Relaxed structures from a DFT study of CH3 adsorbed on Al/Rh-terminated RhAl(110) precovered with 5.9 Al(CH3) per nm²

They can include metastable forms and reference structures, such as a clean host or a free molecule. Learned potentials proposed many of the starting structures, and made any amorphous part.

A slab (Al38C7H21Rh32), relaxed in rev-vdW-DF2 with the first 32 atoms held:
98
Lattice="10.3569 0 0 -3.4523 9.7646 0 0 0 25" pbc="T T F"
Rh 0.863 1.221 6
Al 3.452 1.221 6
Rh 6.042 1.221 6
Al 8.631 1.221 6
Al 0 3.662 6
Rh 2.589 3.662 6
Al 5.178 3.662 6
Rh 7.768 3.662 6
Rh -0.863 6.103 6
Al 1.726 6.103 6
Rh 4.315 6.103 6
Al 6.905 6.103 6
Al -1.726 8.544 6
Rh 0.863 8.544 6
Al 3.452 8.544 6
Rh 6.042 8.544 6
Al 0 0 8.114
Rh 2.589 0 8.114
Al 5.178 0 8.114
Rh 7.768 0 8.114
Rh -0.863 2.441 8.114
Al 1.726 2.441 8.114
Rh 4.315 2.441 8.114
Al 6.905 2.441 8.114
Al -1.726 4.882 8.114
Rh 0.863 4.882 8.114
Al 3.452 4.882 8.114
Rh 6.042 4.882 8.114
Rh -2.589 7.324 8.114
Al 0 7.324 8.114
Rh 2.589 7.324 8.114
Al 5.179 7.324 8.114
Rh 0.884 1.201 10.221
Al 3.459 1.215 10.23
Rh 6.025 1.228 10.221
Al 8.626 1.205 10.242
Al 0.004 3.665 10.218
Rh 2.602 3.657 10.245
Al 5.187 3.657 10.228
Rh 7.751 3.678 10.215
Rh -0.872 6.105 10.242
Al 1.725 6.096 10.215
Rh 4.336 6.084 10.213
Al 6.899 6.109 10.229
Al -1.732 8.549 10.233
Rh 6.053 8.544 10.229
Rh 0.844 8.562 10.217
Al 3.46 8.561 10.239
Al 1.714 2.445 12.296
Al 6.994 2.389 12.309
Rh -0.829 2.489 12.289
Al 3.473 4.87 12.337
Al 8.618 4.89 12.338
Al 0.019 7.314 12.293
Rh 2.559 7.27 12.28
Al 5.096 7.361 12.311
Al 10.308 0.053 12.404
Rh 4.357 2.416 12.444
Rh 6.046 4.883 12.441
Rh 7.742 7.345 12.448
Al 1.779 9.708 12.382
Rh 4.316 9.75 12.414
Rh -0.855 9.763 12.449
Rh 0.867 4.881 12.461
Al -0.121 3.565 14.313
Al 1.856 6.207 14.31
Al 3.3 1.344 14.368
Al 5.409 3.51 14.365
Al 6.686 6.253 14.366
Al -1.556 8.421 14.37
C 7.539 0.054 14.585
H 6.493 0.181 14.913
H 8.133 0.884 14.986
H 4.447 8.872 15.008
C 2.865 1.67 16.27
C 5.875 3.208 16.261
C -0.403 3.555 16.261
C 2.156 6.239 16.254
C 6.219 6.582 16.257
C -1.123 8.104 16.273
H 1.857 1.305 16.519
H 5.888 2.129 16.482
H 2.902 2.746 16.503
H 6.88 3.602 16.477
H 5.215 6.191 16.482
H -1.158 7.029 16.511
H 2.679 7.164 16.548
H 6.208 7.664 16.465
H -0.115 8.471 16.52
H -0.915 2.633 16.581
H -1.042 4.408 16.552
H 2.794 5.387 16.552
H 0.534 3.643 16.831
H 1.226 6.169 16.838
H 3.572 1.168 16.95
H -1.83 8.608 16.95
H 5.176 3.686 16.964
H 6.92 6.115 16.966

A slab (Al38C6H18Rh32), relaxed in rev-vdW-DF2 with the first 32 atoms held:
94
Lattice="10.3569 0 0 -3.4523 9.7646 0 0 0 25" pbc="T T F"
Rh 0.863 1.221 6
Al 3.452 1.221 6
Rh 6.042 1.221 6
Al 8.631 1.221 6
Al 0 3.662 6
Rh 2.589 3.662 6
Al 5.178 3.662 6
Rh 7.768 3.662 6
Rh -0.863 6.103 6
Al 1.726 6.103 6
Rh 4.315 6.103 6
Al 6.905 6.103 6
Al -1.726 8.544 6
Rh 0.863 8.544 6
Al 3.452 8.544 6
Rh 6.042 8.544 6
Al 0 0 8.114
Rh 2.589 0 8.114
Al 5.178 0 8.114
Rh 7.768 0 8.114
Rh -0.863 2.441 8.114
Al 1.726 2.441 8.114
Rh 4.315 2.441 8.114
Al 6.905 2.441 8.114
Al -1.726 4.882 8.114
Rh 0.863 4.882 8.114
Al 3.452 4.882 8.114
Rh 6.042 4.882 8.114
Rh -2.589 7.324 8.114
Al 0 7.324 8.114
Rh 2.589 7.324 8.114
Al 5.179 7.324 8.114
Rh 0.88 1.2 10.222
Al 3.455 1.217 10.233
Rh 6 1.245 10.217
Al 8.621 1.198 10.227
Al -0.002 3.661 10.227
Rh 2.595 3.662 10.235
Al 5.183 3.659 10.231
Rh 7.748 3.676 10.217
Rh -0.869 6.102 10.235
Al 1.727 6.103 10.227
Rh 4.334 6.089 10.217
Al 6.899 6.105 10.231
Al -1.729 8.548 10.233
Rh 6.082 8.52 10.217
Rh 0.846 8.565 10.222
Al 3.461 8.566 10.227
Rh 7.767 0 12.252
Al 1.704 2.449 12.29
Al 6.997 2.38 12.341
Rh -0.838 2.478 12.298
Al 3.467 4.878 12.333
Al 8.615 4.886 12.333
Al 0.021 7.315 12.289
Rh 2.562 7.285 12.3
Al 5.085 7.384 12.34
Rh 2.589 -0.001 12.444
Al 10.288 0.054 12.436
Rh 4.334 2.428 12.449
Rh 6.041 4.882 12.442
Rh 7.748 7.336 12.448
Al 1.794 9.71 12.436
Rh 0.862 4.881 12.465
Al -0.141 3.551 14.32
Al 1.863 6.21 14.321
Al 3.285 1.344 14.367
Al 5.414 3.502 14.368
Al 6.664 6.266 14.367
Al -1.559 8.418 14.367
C 2.843 1.659 16.268
C 5.865 3.194 16.265
C -0.427 3.564 16.267
C 2.139 6.178 16.27
C 6.201 6.587 16.259
C -1.117 8.091 16.266
H 1.834 1.291 16.511
H 5.898 2.112 16.473
H 2.875 2.735 16.504
H 6.858 3.608 16.499
H 2.762 5.309 16.545
H 5.204 6.181 16.487
H -1.154 7.015 16.497
H 6.172 7.671 16.459
H -0.105 8.453 16.51
H 9.389 2.659 16.585
H -1.04 4.437 16.551
H 2.666 7.085 16.605
H 0.51 3.626 16.841
H 1.199 6.095 16.836
H 3.549 1.157 16.948
H -1.819 8.594 16.95
H 5.146 3.646 16.965
H 6.912 6.136 16.968
